Calculations on Pt3STe3Se2 in R3 with PET-OMat-S (machine-learned potential) (remark: doubtful: it includes the strain energy of another functional's geometry) yield a ΔH_mix relative to Pt₃SSe₅ (R3) and Pt₃STe₅ (R3) of 8.086 meV/atom.